Computed values

bare Ir(111), ordered monolayer of the sulfonic acid C8H18O3S (R-SO3H → RSO3* + ½ H2, R = octyl), 5.24 molecules per nm², 1 per cell by rev-vdW-DF2 (remark: this kind of calculation missed its lab check; such tilts were far too large) -> tilt of the tails from the surface normal 30 degrees
bare Ti(0001) surface, ordered monolayer of the amine C6H7N (R-NH2 → RNH2*, R = phenyl), grafting density 3.37 molecules/nm², 1 per simulation cell by rev-vdW-DF2 (remark: this kind of calculation missed its lab check; r2SCAN+rVV10's magnetism here may be an artefact; such tilts were far too large; a ring has leant over, and binds through its carbons; without spin, though the layer may be magnetic) -> tilt of the tails from the surface normal 92 degrees
bare Pd(111) surface, ordered monolayer of the thiol C12H26S (R-SH → RS* + ½ H2, R = dodecyl), grafting density 5.09 molecules/nm², 1 per simulation cell by rev-vdW-DF2 (remark: this kind of calculation missed its lab check; r2SCAN+rVV10's magnetism here may be an artefact; such tilts were far too large) -> tilt of the tails from the surface normal 29 degrees
hydroxylated monoclinic-phase HfO2 (-111) bearing 2.3/nm² terminal OH and 2.3/nm² bridging OH, ordered monolayer of the silanetriol C4H12O3Si (O-H* + R-Si(OH)3 → O-Si(OH)2R* + H2O, R = butyl), grafting density 2.29 molecules/nm², 1 per simulation cell by rev-vdW-DF2 (remark: this kind of calculation missed its lab check; such tilts were far too large; the silanes aren't cross-linked; protons moved, so the layer isn't quite the equation's product; includes a rearrangement of the surface) -> tilt of the tails from the surface normal 72 degrees
clean (10-10) facet of GaN, ordered monolayer of the carboxylic acid C9H18O2 (R-COOH → RCOO* + H*, R = octyl, H* on a surface anion), grafting density 3.04 molecules/nm², 1 per simulation cell by rev-vdW-DF2 (remark: this kind of calculation missed its lab check; such tilts were far too large) -> tilt of the tails from the surface normal 55 degrees
bare Ni(111) surface, ordered monolayer of the thiol C12H26S (R-SH → RS* + ½ H2, R = dodecyl), grafting density 3.85 molecules/nm², 1 per simulation cell by rev-vdW-DF2 (remark: this kind of calculation missed its lab check; such tilts were far too large) -> tilt of the tails from the surface normal 47 degrees
bare Ag(111), ordered monolayer of the carboxylic acid C13H23F3O2 (R-COOH → RCOO* + ½ H2, R = 12,12,12-trifluorododecyl), 4.63 molecules per nm², 1 per cell by rev-vdW-DF2 (remark: this kind of calculation missed its lab check; such tilts were far too large) -> tilt of the tails from the surface normal 37 degrees
bare rutile TiO2(110), ordered monolayer of the carboxylic acid C13H26O2 (R-COOH → RCOO* + H*, R = dodecyl, H* on a surface anion), grafting density 2.61 molecules/nm², 1 per simulation cell by rev-vdW-DF2 (remark: this kind of calculation missed its lab check; sensitive to the slab's thickness; such tilts were far too large) -> tilt of the tails from the surface normal 63 degrees
clean (110) facet of NiAl, ordered monolayer of the thiol C6H5F9S (R-SH → RS* + ½ H2, R = 1H,1H,2H,2H-perfluorohexyl), grafting density 2.89 molecules/nm², 1 per simulation cell by rev-vdW-DF2 (remark: this kind of calculation missed its lab check; such tilts were far too large) -> tilt of the tails from the surface normal 52 degrees
bare Au(111) surface, ordered monolayer of the phosphonic acid C12H24F3O3P (R-PO(OH)2 → RPO3H* + ½ H2, R = 12,12,12-trifluorododecyl), grafting density 4.58 molecules/nm², 1 per simulation cell by rev-vdW-DF2 (remark: this kind of calculation missed its lab check; such tilts were far too large; without the herringbone reconstruction) -> tilt of the tails from the surface normal 37 degrees